Simulation summary

Crystal, Symmetry, System, Method, Result, experiment
YSc3AlN5, #44, -, HSE06, strong-absorption onset (α = 10 μm⁻¹) 2.556 eV; power reflection coefficient at 589 nm 25.96 %; index of refraction at 589 nm 3.068; k at 589 nm 0.166; index of refraction at 193 nm 2.630; k at 193 nm 1.374, -
Ir8Te5S7, P1, -2.4% biaxial strain in the (001) plane, HSE06, strong-absorption onset (α = 10 μm⁻¹) 1.382 eV; power reflection coefficient at 589 nm 47.09 %; index of refraction at 589 nm 4.855; k at 589 nm 1.556; index of refraction at 193 nm 2.058; k at 193 nm 2.192, -
Zr2Pd2InP, #122, ε_biax = +1.5% in the (100) plane, r2SCAN, strong-absorption onset (α = 10 μm⁻¹) 1.313 eV; power reflection coefficient at 589 nm 50.21 %; index of refraction at 589 nm 4.757; k at 589 nm 2.253; index of refraction at 193 nm 1.898; k at 193 nm 2.381, -
LiAsO2, P4/nmm, -, MGGAC, strong-absorption onset (α = 10 μm⁻¹) 1.717 eV; power reflection coefficient at 589 nm 22.21 %; index of refraction at 589 nm 2.708; k at 589 nm 0.419; index of refraction at 193 nm 1.403; k at 193 nm 1.133, -
Ag3P11, Cm, "+2% biaxial strain in the (100) plane, other dimensions held", HSE06, strong-absorption onset (α = 10 μm⁻¹) 2.410 eV; power reflection coefficient at 589 nm 33.44 %; index of refraction at 589 nm 3.739; k at 589 nm 0.109; index of refraction at 193 nm 1.944; k at 193 nm 2.214, -
Rb2Ag2ZrSe4, #21, 1 GPa, HSEsol, strong-absorption onset (α = 10 μm⁻¹) 3.364 eV; power reflection coefficient at 589 nm 17.72 %; index of refraction at 589 nm 2.454; k at 589 nm 0.000; index of refraction at 193 nm 1.927; k at 193 nm 1.172, -
cubic antiperovskite Ca3GeO, #221, 4 GPa, r2SCAN-L, strong-absorption onset (α = 10 μm⁻¹) 1.033 eV; power reflection coefficient at 589 nm 34.49 %; index of refraction at 589 nm 3.251; k at 589 nm 1.334; index of refraction at 193 nm 1.065; k at 193 nm 1.423, -
Lu2Se3, R-3m, on the lattice of Lu2S3, rev-vdW-DF2, strong-absorption onset (α = 10 μm⁻¹) 2.075 eV; power reflection coefficient at 589 nm 34.88 %; index of refraction at 589 nm 3.809; k at 589 nm 0.518; index of refraction at 193 nm 1.990; k at 193 nm 1.881, -
Ca3CdS4, #47, -, r2SCANh, strong-absorption onset (α = 10 μm⁻¹) 4.209 eV; power reflection coefficient at 589 nm 16.24 %; index of refraction at 589 nm 2.350; k at 589 nm 0.000; index of refraction at 193 nm 2.748; k at 193 nm 1.587, -
HfO2, #205, cell parameters taken from PtO2, MVS, strong-absorption onset (α = 10 μm⁻¹) 6.093 eV; power reflection coefficient at 589 nm 13.50 %; index of refraction at 589 nm 2.162; k at 589 nm 0.000; index of refraction at 193 nm 3.253; k at 193 nm 0.489, unstrained HfO2 (phase not stated): refractive index 1.95 (infrared)
HfS2, #187, -, TASK, strong-absorption onset (α = 10 μm⁻¹) 2.515 eV; power reflection coefficient at 589 nm 23.26 %; index of refraction at 193 nm 2.744; k at 193 nm 1.672, HfS2 (P-3m1): refractive index 2.49
ZnTa2O6, P42/mnm, +1.5% biaxial strain in the (100) plane, TASK, strong-absorption onset (α = 10 μm⁻¹) 4.520 eV; power reflection coefficient at 589 nm 13.80 %; index of refraction at 589 nm 2.182; k at 589 nm 0.000; index of refraction at 193 nm 2.148; k at 193 nm 1.593, -